crystal & method & ΔE_seg (bulk reference) [eV] \\
\hline
phosphorus in place of germanium at site 5, coordinated to 3 Ti and 2 Si, inside the amorphous Ti0.33(Si,Ge)0.67 layer contacting the Si0.5Ge0.5 substrate (sample 3) & PET-MAD (a learned potential, unrelaxed) & -0.6 \\
In_Si at the a-Ti0.50Si0.50/Si contact (plane 1, site 1, 4 Si neighbours, wide sample 4) & PET-MAD (a learned potential, unrelaxed) & -0.781 \\
S substituting for Ge in plane 3 at the interface of amorphous Ti0.62(Si,Ge)0.38 on Si0.5Ge0.5 (site 3, with 1 Ti, 1 Ge and 2 Si neighbors, sample 3) & PET-MAD (a learned potential, unrelaxed) & -1.36 \\